Computed values

crystal  symmetry  system  method  remark  result
trinickel silicide (Ni₃Si)  Pm3̄m, #221  helium trapped by the silicon vacancy, He next to 12 Ni  PBEsol on rescaled r2SCAN geometries  not checked against measurements  interstitial He–vacancy binding energy without zero-point correction (positive = attractive) 3.43 eV; He–vacancy binding energy (relative to interstitial He, positive for attraction, with r2SCAN ZPE correction) 3.46 eV
cobalt metal (Co)  Fm3̄m, #225  He at a vacancy trap site, ferromagnetic, He next to 12 Co  r2SCAN on rescaled RPBE geometries  not checked against measurements; this functional tends to overestimate metals' moments  interstitial He–vacancy binding energy without zero-point correction (positive = attractive) 2.96 eV; E_bind of the He interstitial to the vacancy (positive if bound, ZPVE calculated with RPBE) 2.97 eV